RPBE predicts that boron diffusion along the (10-13)[1-210] symmetric tilt grain boundary in hexagonal close-packed ruthenium (remark: the same calculation in r2SCAN missed its lab check) has a segregation energy from its most stable site in bulk Ru (negative if bound) of -1.81 eV.

HSE06 gives a complex of a Ge atom occupying a Si lattice site and a Sn atom occupying a Si lattice site (GeSi–SnSi) in quartz (SiO2) (P3221, #154) (charge -1, spin 1/2, about C1 symmetry, nucleus: O with 1 Si at 1.59 Å and 1 Sn at 1.97 Å, 1.97 Å from the atom with the most spin) (remark: a lower, rearranged state exists) a principal ¹⁷O hyperfine value (smallest in size) of -32.7 MHz, a principal ¹⁷O hyperfine value (middle in size) of -32.9 MHz, a principal ¹⁷O hyperfine value (largest in size) of -49.9 MHz and a core-polarization part of the isotropic ¹⁷O hyperfine coupling of 3.71 MHz.

RPBE on rescaled r²SCAN geometries predicts that an excess fluorine atom in a-Ir45Ta55 (one cell, deepest site, neighbors: Ta (2.08 Å), Ta (2.13 Å), Ta (2.17 Å), ZPE excluded) (remark: not checked against measurements; a site's energy may be too low, if the glass itself settled; a most stable site has a host atom moved to another place, and a lower one may have been missed; the search's rougher settings may have chosen the wrong site or path; a learned potential made the glass) has a solution energy at the most stable site (per atom, from F2 gas) of -2.22 eV.

r²SCAN ΔSCF on HSE06 geometries predicts that an O atom (bonded to 1 Ga at 1.84 Å and 2 Hf at 2.07 to 2.25 Å; 2.6 Å from the defect's centre; 0.7 Å into the amorphous HfO2 from the interface) at an O vacancy (charge +2; 0.5 Å into the amorphous In3GaZn2O8 from the interface) in a stack of non-crystalline HfO2 layer over a non-crystalline In3GaZn2O8 underlayer (remark: atoms' shifts narrowly missed their lab check; one small model of the interface; includes a wider rearrangement of the stack) has a core-level O 1s binding-energy shift (relative to the same atom without the defect) of 0.60 eV.

HISS predicts that W_Zn-H complex near the a-Al2O3/a-InGaZn4O7 interface (depth in a-Al2O3 = 0.0 Å, relative to interface 1) (remark: one site in one model; the glass itself may hold the carrier; the passivant doesn't stay bonded at the defect; includes a wider rearrangement of the stack; its depth differs with its charge; the same calculation in HSE06 missed its lab check) has a transition level above valence band of amorphous InGaZn4O7 (+3/+2) of 3.38 eV.

r2SCAN predicts that an O atom (bonded to 2 In and 1 Ga; 2.94 Å from the defect) at an O vacancy with one H 3.5 Å away (charge -1; as H on metal; the missing O was bonded to 1 Ga and 3 Zn; the metals nearest to the vacant site are Zn at 1.5 Å, Ga at 1.7 Å, Zn at 2.0 Å, In at 3.3 Å and Ga at 3.5 Å) in amorphous indium gallium zinc oxide with an atomic ratio of In:Ga:Zn = 3:2:1 (remark: not checked against measurements; a learned potential made the glass; metals trap two of the electrons, and in HSE06 such forms are almost never as stable as charge +1; without the cell's charged background, about 0.2 eV higher per unit of positive charge; with the core hole its sign may differ) has an initial-state O 1s binding-energy shift (relative to its element's mean in the defect-free film) of -0.23 eV and an initial-state O 1s binding-energy shift (relative to the same atom without the defect) of -0.07 eV.

RPBE//r²SCAN+rVV10 gives the removal of one surface atom as Au(g) on bare Au(100) following fluorine adsorption, 3.0 × 10¹⁴ cm⁻² F added (A = 1.34 nm² per surface cell) (remark: not checked against measurements; an upper bound) a removal energy (at the easiest site found, with any ligands taken from the surface) of 2.74 eV.

r²SCAN molecular dynamics gives the recoil ejection of P from the surface of bare GaP(110) (kick along the outward normal to the P atom, which has 4 P-Ga bonds to the surface and lies 2.13 Å below the highest atom, 1.25 nm² cell at 0 K, one trajectory after a recoil of 11.29 eV) a rise of the P (at 6.54 fs) of 0.54 Å, a rise of the P (at 13.72 fs) of 1.07 Å, a rise of the P (at 21.58 fs) of 1.56 Å, a rise of the P (at 30 fs) of 2.03 Å, a rise of the P (at 41.14 fs) of 2.56 Å and a rise of the P (at 52.16 fs) of 3.02 Å.